DFT results

Task: estimate the r2SCAN result for Mo16FeNi31 (Fmm2) (remark: the magnetic order is undecided).
Answer: maximum magnetic moment on an individual atom 2.40 μ_B, saturation magnetisation μ_0M_s 0.00 T, magnitude of the spin polarization at the Fermi level 0.00 % and energetic preference for ferromagnetism over the lowest-lying alternative ordering -2 meV per magnetic atom

Q: What does r2SCAN+U+rVV10 give for the (010) face of orthorhombic CaMoO3?
A: The surface energy σ is 1.50 J/m2.

Task: estimate the r2SCAN result for the (101) face of Pb7In16ZrO40 (Fmm2).
Answer: surface energy σ 0.78 J/m2

Task: estimate the r2SCAN+rVV10 result for AgPF6 (Fm-3m).
Answer: enthalpy of formation -2.42 eV/atom

Task: estimate the r2SCAN result for the (110) face of Cd4OS3 (Pmn21).
Answer: ionization potential 6.54 eV

Q: What does r2SCAN give for HoFe2Si2 (I4/mmm)?
A: The shear modulus is 72 GPa and the tensile modulus is 183 GPa.

Q: What does r2SCAN give for Ti6AlSi (P-6m2)?
A: The density ρ is 4.44 g cm⁻³, the decomposition energy (negative if stable) is 34 meV/atom, the E_coh per atom is 4.93 eV/atom and the Fermi-level density of states is 0.61 per eV per atom.

Q: What does QSGW with the vertex give for BeZnSi2P4 (I-4)?
A: The vertex-corrected QSGW band gap is 2.28 eV and the vertex-corrected QSGW direct band gap is 2.28 eV.